DFT results

RPA@r²SCAN predicts that Ba₂CaSb₂ (P-3m1, trigonal) (remark: doubtful: it includes the strain energy of another functional's geometry) has an E_form of -1.11 eV per atom.
BLYP gives La6PAs5 (C2/m) (remark: doubtful: it includes the strain energy of another functional's geometry) an E_form of -1.62 eV per atom.
r²SCAN+rVV10 predicts that HfTi4Se10 (P-3m1) (remark: doubtful: it includes the strain energy of another functional's geometry) has an E_form of -1.34 eV per atom.
OFR2 gives In₃BN₂As₂ (Pmm2, orthorhombic) an E_form of 0.17 eV per atom.
MACE-MPA-0 (machine-learned potential) predicts that Mn₃CoIn₄ (P4/mmm, tetragonal) has an E_form of 0.17 eV per atom.
MS-B86bl gives SrCuS₂ (P4/mmm, tetragonal) an E_form of -1.00 eV per atom.
HSE predicts that Pb₂SrCaS₄ (P2/m, monoclinic) has an E_form of -1.40 eV per atom.
r²SCAN predicts that ordered PbS₀.₆₂₅Se₀.₃₇₅ (C2/m, monoclinic) (C2/m ordering, 46% unlike pairs) has an E_form of -0.67 eV per atom.
GGA-PBEsol predicts that Mo₄CoNi₃Si₄ (Pm, monoclinic) has an E_form of -0.55 eV per atom.
BEEF-vdW predicts that Ti₃MoPd₂ (P-3m1, trigonal) (remark: doubtful: it includes the strain energy of another functional's geometry) has an E_form of -0.36 eV per atom.
GGA-PBEsol predicts that NiFe6Ge6 (Immm) has an E_form of -0.14 eV per atom.
RPA@r²SCAN predicts that IrAl₂ (Fm-3m, cubic) has an E_form of -0.71 eV per atom.
GGA-PBEsol predicts that Mg2AgAuS4 (Cmmm) has an E_form of -0.67 eV per atom.
HSE predicts that CdHgZn4Se6 (P3m1) (remark: doubtful: it includes the strain energy of another functional's geometry) has an E_form of -0.73 eV per atom.
r²SCAN predicts that ScGaO₃ (R-3c, rhombohedral) has an E_form of -2.83 eV per atom.
GGA-PBEsol predicts that Pb₄CdSe₂Te₃ (R3m, rhombohedral) has an E_form of -0.41 eV per atom.